Simulation summary

Task: estimate the optPBE-vdW result for AlSiS (space group C2/m).
Answer: volume 22.1 Å^3/atom